Calculated properties

NH2- and H-passivated Si(100)-(2×1) with one of each on every dimer and the NH2 groups lined up on a single side of the row, reaction Si-H* + MoOCl4 → Si-(MoOCl4·H)*, 1.18 nm² periodic slab model; r2SCAN+rVV10; newly formed H-Mo bond length in the product 1.70 Å; newly formed O-Si bond length in the product 1.65 Å
Ge(100)-(2×1) with two H per dimer, one on each dimer atom, reaction Ge-H* + MoOCl4 → Ge-(MoOCl4·H)*, 1.28 nm² periodic slab model; r2SCAN+rVV10; newly formed H-Mo bond length in the product 1.65 Å; newly formed O-Ge bond length in the product 1.85 Å